According to HISS+SOC, rhombohedral AuBa2P (11-20) (space group R3m) (9.1 Å film) has a CBM depth below vacuum of 1.95 eV.

According to r²SCAN+D3(BJ), a two-dimensional crystal of O3-CoO2 (4 layers) has a ⟨dNN⟩ of 1.852 Å, a thickness between the outermost atoms of 15.10 Å and an average interlayer spacing of 4.413 Å.